Simulation summary

According to r2SCAN+rVV10, Pb2Cu10O4(SeO3)4Cl7 (Cm) has an electron effective mass of 5.30 m_e.
At the r²SCAN level, Zr2CoAs (P21/m) shows an atomic volume of 17.7 Å3/atom.
At the r²SCAN level, Y6Ge2As3Se (C2/m) shows a ratio of absorption cross-section to particle volume for a small sphere suspended in water at wavelengths of 400 to 700 nm of 14 μm²/μm³ and a ratio of absorption cross-section to particle volume for a small sphere suspended in water at wavelengths of 700 to 1350 nm of 9.4 μm²/μm³.
According to r²SCAN, Mg6Pd5In (Immm) has an unscreened free-carrier plasma energy ħω_p of 6.82 eV, a lowest of the three principal unscreened plasma energies of 6.44 eV, an energy of the lowest-lying plasmon of 13.77 eV, a Q_LSP (−ε′/ε″) at 633 nm of 1.7, a solar-weighted absorptance of an optically thick sample of 21 % and a visible transmittance T_vis at a film thickness of 10 nm of 44 %.
At the r²SCAN level, LaMgAuZn2 (Imm2) shows a mean Bader charge on lanthanum atoms of 1.54 e, a mean Bader charge on magnesium atoms of 1.48 e, a mean Bader charge on gold atoms of -1.71 e and a mean Bader charge on zinc atoms of -0.66 e.
According to r²SCAN, WFe3Pt12 (P4/mmm) has an atomic volume of 14.8 Å3/atom.
At the r²SCAN level, KAgRe2O8 (C2/m) shows an average Bader volume per K atom of 20.7 Å³, an average Bader volume per Ag atom of 18.8 Å³, an average Bader volume per Re atom of 11.6 Å³ and an average Bader volume per O atom of 16.8 Å³.
At the r2SCAN+U level, Sc4V2O9 (P-3c1) shows an electron effective mass of 6.50 m_e.